Calculated properties

When Zn substituting for Si in NbSiSe (space group P4/nmm) (1 in 8) is calculated with r2SCAN+D3(BJ), the N(E) within ~0.4 eV of EF is 0.389 states/eV per atom.
We ran HSE12 on the Pb_Ti defect in A15 Ti3Au (site fraction 1/24) and found that its N(E) within ~0.4 eV of EF is 0.567 states/eV per atom.
When the Co_Ni defect in NiP2 (space group Pnnm) (site fraction 1/8) is calculated with BLYP, the N(E) within ~0.4 eV of EF is 0.216 states/eV per atom.
We ran r2SCAN+rVV10 on NiAl3 (space group Pnma) and found that its N(E) within ~0.4 eV of EF is 0.266 states/eV per atom.
We ran r2SCAN meta-GGA on the V_Mg (q = 0) defect (site 3 of 3) in SrMg6Sn2 (space group P4/mmm) (36-atom supercell) and found that its N(E) within ~0.4 eV of EF is 0.315 states/eV per atom.
We ran OFR2 on Co7Ge2Si2 (space group P-6m2) and found that its N(E) within ~0.4 eV of EF is 0.971 states/eV per atom, its degree of spin polarisation around EF is -38.32 % and its largest on-site spin moment is 1.453 Bohr magnetons.
When InCuFe2Se4 (space group I-42m) is calculated with DFT (PBEsol), the N(E) within ~0.4 eV of EF is 0.682 states/eV per atom and the largest on-site spin moment is 2.844 Bohr magnetons.
When the C_B (q = 0) defect in CaPt2B2C (space group I4/mmm) (30-atom supercell) is calculated with DFT-LDA, the N(E) within ~0.4 eV of EF is 0.189 states/eV per atom.
When the V_S (q = 0) defect (site 6 of 7) in ordered NbMoS3.5Se0.5 (space group Pm) (24-atom supercell) is calculated with r2SCAN+D3(BJ), the N(E) within ~0.4 eV of EF is 0.443 states/eV per atom.
We ran DFT (PBEsol) on Sr2Ag3GaSn4 (space group P-4m2) (remark: doubtful) and found that its N(E) within ~0.4 eV of EF is 0.284 states/eV per atom.
We ran DFT (PBEsol) on the Ge_Sb defect in Y2SbTe (space group P4/mmm) (site fraction 1/8) and found that its N(E) within ~0.4 eV of EF is 0.340 states/eV per atom.
When the V_As (q = 0) defect in Sc5As3 (space group P6_3/mcm) (32-atom supercell) is calculated with HSE06 hybrid DFT, the N(E) within ~0.4 eV of EF is 0.630 states/eV per atom.